Calculated properties

Formula	Case	Method	Remark	Result
B-tantalum pentoxide	In$_\text{Ta}$ defect	r²SCAN with HSE06 band edges	a further charge may be stable	upper limit of the stable charge-state range 0.00 e; lowest charge state that is stable -2 e
one H2O molecule on free-standing monolayer h-BN with a ten-atom hole (two fused rings) whose 8 rim atoms each carry one H	the relaxed defect's two sides differ, and one is called the upper, dissociated	HSE06-D3(BJ) on r²SCAN+rVV10 geometries	bonds of the sheet break open; the molecule pulls one of the sheet's atoms from its place; H2 comes free of the sheet; one such state, which may not be the lowest	theoretical electronic bandgap at the Gamma point (periodic sheet, 94 atoms) 5.69 eV
gas-phase dissociation SnMe4 → SnMe3 + CH3	-	PBE0-D3(BJ)//ωB97X-D3(BJ)	not checked against measurements	bond dissociation energy at 0 K 2.90 eV
compacted SiO$_{2}$ glass	reaction Si-O + H2O → Si-OH + H-O of one molecule with one Si-O bond, single 1.62 Å bond picked for low TS energy, attacked Si 4-fold coordinated by O, leaving O 2-fold coordinated by Si, bond angle at that O 138°	rev-vdW-DF2 on r²SCAN+rVV10 geometries	not checked against measurements; the glass is a bond-switching model	energy of the pre-reaction complex relative to the gas-phase molecule and the bare glass -0.29 eV